PBEsol+SOC gives BaSrFe2S6 in Fm-3m a net moment of 0.68 μB per atom.

AM05 predicts that SrMgGa$_{4}$ in No. 187 has a density of states within about 0.2 eV of the Fermi level of 0.285 states/eV per atom.

HSE06 hybrid DFT gives MgLuZn in No. 189 a density of states within about 0.2 eV of the Fermi level of 0.508 states/eV per atom.

r2SCAN+rVV10 gives ZrRuCuZn in No. 47 a volume of 14.9 Å³ per atom.

r2SCAN meta-GGA gives Hf$_{2}$InN in No. 194 a resistivity at 300 K of 23.9 μΩ cm.

DFT (PBEsol) predicts that PtPd$_{2}$Li in No. 123 has a volume of 13.9 Å³ per atom.

r2SCAN meta-GGA predicts that W$_{3}$VSi$_{2}$C$_{6}$ in No. 156 (remark: without LO-TO splitting) has a top optical phonon of 771 cm⁻¹.

HSE06 hybrid DFT predicts that AlBN$_{2}$ in No. 160 (biaxial ε$_{∥}$ = +2%, (0001) plane) has a calculated smallest direct gap of 5.349 eV.

DFT (PBEsol) predicts that AgLi$_{2}$PS$_{4}$ in No. 121 (under +4.5% shear between [100] and [001]) has a lowest optical phonon at the zone centre (negative if imaginary) of 50.29 cm⁻¹.

DFT (PBEsol) predicts that NbWMo$_{4}$ in No. 35 has a lowest optical phonon at the zone centre (negative if imaginary) of 68.45 cm⁻¹, an electron-phonon coupling constant λ of 0.318 and an electrons' mean free path at 300 K of 14.37 nm.

DFT-LDA predicts that Na$_{2}$HgCl$_{4}$ (disodium tetrachloromercurate) in No. 65 (remark: doubtful) has a hole mass (harmonic mean over directions) of 1.675 m_e.

DD-r2SCANH gives KTlI$_{2}$ in No. 160 (cell parameters taken from RbTlI$_{2}$) a calculated smallest direct gap of 4.757 eV.